Calculated properties

α-Al<sub>2</sub>O<sub>3</sub>, Al-site Mn, charge -1, spin 5/2, about C3 symmetry, nucleus: Al with 6 O at 1.81 to 1.98 Å, 3.63 Å from the atom with the most spin, mean of 3 alike | PBEsol on HSE06 geometries (remark: the isotropic part lacks core polarization) | isotropic hyperfine parameter a for ²⁷Al 1.73 MHz | ²⁷Al anisotropic hyperfine constant b (A∥ = a + 2b) 0.44 MHz